{"formula": "SiO2 (silica)", "sg": "No. 74", "xc": "HSE06@PBE", "calculated band gap [eV]": 7.18, "experiment": "SiO2 (α-quartz, P3121): band gap = 8.9 eV"}
{"formula": "InGa3As4", "sg": "P-43m", "xc": "DFT (LDA)", "calculated band gap [eV]": 0.00, "experiment": "In0.25Ga0.75As (alloy, F-43m): band gap = 1.18 eV (film, strained on GaAs, optical measurement)"}
{"formula": "Mg8S7Se", "sg": "P3m1", "case": "+1% uniaxial strain along [1-100]", "xc": "DFT-r2SCAN", "calculated band gap [eV]": 3.20}
{"formula": "In5PAs2Sb2", "sg": "No. 160", "xc": "rSCAN", "calculated band gap [eV]": 0.00}